First-principles data

Within PET-MAD-S 1.6 (machine-learned potential), orthorhombic ordered Hf0.25Ti0.75 in Imm2, no. 44 is found to have an atomic volume of 19 Å^3/atom.
Within r²SCAN+rVV10, Sb4Se3S3 in P2/m is found to have an atomic volume of 26 Å^3/atom.
Within SevenNet-l3i5 (machine-learned potential), trigonal Ga2AlPAs2 in P3m1, no. 156 is found to have an atomic volume of 23 Å^3/atom.
orthorhombic ordered Cd0.6Zn0.2Hg0.2Se0.2Te0.8 in C222, no. 21 was studied in PBE (remark: doubtful: it relaxed to a cell whose proportions differ from the given one's by over 8%), where its atomic volume equals 34 Å^3/atom.